r²SCAN gives the (111) surface of AgWO3 [Pm-3m] a surface energy of 0.98 J/m².
r2SCAN+rVV10 gives the (302) surface of PbIn2S4 [Pnma] a surface energy of 0.61 J/m².